Calculated properties

Compound	Symmetry	Functional	rms vibrational amplitude of yttrium along a single axis at T = 298 K [Å]	rms vibrational amplitude of palladium along a single axis at T = 298 K [Å]	rms vibrational amplitude of boron along a single axis at T = 298 K [Å]	rms vibrational amplitude of carbon along a single axis at T = 298 K [Å]
YPd2B2C	I4/mmm, no. 139	DFT (r2SCAN)	0.085	0.077	0.094	0.091